{"compound": "β-niobium hemicarbide", "system": "scandium at the niobium position (Sc_Nb), on 1 of 18 sublattice sites", "method": "DFT-PBEsol", "ΔE_sub [eV]": 0.54}
{"compound": "C40 tungsten silicide", "system": "gold at the silicon position (Au_Si), on 1 of 18 sublattice sites", "method": "DFT-HSE06", "remark": "doubtful: it includes the strain energy of another functional's geometry", "ΔE_sub [eV]": 1.74}
{"compound": "WYN3", "space_group": "Pm, #6", "system": "sulfur at the nitrogen position (S_N) (site 2 of 3), on 1 of 21 sublattice sites", "method": "SevenNet-0 (machine-learned potential)", "remark": "doubtful", "ΔE_sub [eV]": 0.16}
{"compound": "PtFrF6", "space_group": "R-3m, #166", "system": "silver at the platinum position (Ag_Pt), on 1 of 4 sublattice sites", "method": "mBEEF", "remark": "doubtful: it includes the strain energy of another functional's geometry", "ΔE_sub [eV]": 2.89}
{"compound": "Al7In6", "space_group": "R-3m, #166", "system": "lead at the indium position (Pb_In) (16-fold site), on 1 of 24 sublattice sites", "method": "r²SCAN+SOC", "ΔE_sub [eV]": 0.22}
{"compound": "RbTlS5", "space_group": "Cm", "system": "Te substituting for S (site 3 of 3), 1 in 20", "method": "MACE-MPA-0 (machine-learned potential)", "ΔE_sub [eV]": 0.19}
{"compound": "In3PAsSb", "space_group": "P-4m2, #115", "system": "magnesium at the indium position (Mg_In) (next to 2 As and 2 P), on 1 of 12 sublattice sites", "method": "DFT-PBEsol", "ΔE_sub [eV]": -0.09}
{"compound": "WSi7C8", "space_group": "Pm, #6", "system": "nitrogen at the carbon position (N_C) (site 2 of 8), on 1 of 16 sublattice sites", "method": "OFR2", "remark": "doubtful: it includes the strain energy of another functional's geometry", "ΔE_sub [eV]": -0.49}
{"compound": "monoclinic aluminum orthoniobate", "space_group": "C2/m, #12", "system": "tantalum at the niobium position (Ta_Nb), on 1 of 6 sublattice sites", "method": "DFT-r2SCAN", "ΔE_sub [eV]": -0.51}
{"compound": "SnCdPb2Se4", "space_group": "P2/m, #10", "system": "aluminum at the cadmium position (Al_Cd), on 1 of 4 sublattice sites", "method": "MACE-MPA-0 (machine-learned potential)", "ΔE_sub [eV]": -0.11}
{"compound": "dititanium carbide", "space_group": "I41/amd, #141", "system": "magnesium at the titanium position (Mg_Ti), on 1 of 16 sublattice sites", "method": "DFT-HSE06", "ΔE_sub [eV]": 2.26}
{"compound": "Cu3Pd2", "space_group": "C2/m, #12", "system": "lithium at the palladium position (Li_Pd), on 1 of 12 sublattice sites", "method": "DFT-PBEsol", "ΔE_sub [eV]": -0.29}